Formula & System & Theory & Remark & ε(+2/+1) − E$_{VBM}$, a-Y$_2$O$_3$ [eV] & (+2/+1) charge transition level below the CBM of amorphous Y$_2$O$_3$ [eV] & ε(+2/+1) − E$_{VBM}$, a-SiO$_2$ [eV] & (+2/+1) charge transition level below the CBM of amorphous SiO$_2$ [eV] \\
\hline
an O vacancy near the interface of amorphous Y2O3 on amorphous SiO2 & 5.3 Å into the amorphous Y2O3 from interface 1, at a site bonded to 3 Y & HSE06 & one site in one model; a lower structure may be missing; this method missed its lab check & 3.53 & 1.62 & 5.15 & 2.32 \\